Calculated properties

r²SCAN run on BP (#216), in tension along [100], other stresses relaxed (remark: past the first instability in r2SCAN) finished: smallest boron–phosphorus separation at maximum stress between atoms that were neighbours at zero strain = 2.21 Å, maximum B–P bond length at peak stress (bonds as defined in the unstrained crystal) = 2.21 Å